First-principles data

SbInSe2Te (R3m) by SevenNet-0+D3(BJ) (machine-learned potential) (remark: without LO-TO splitting) → highest zone-center phonon 181 cm-1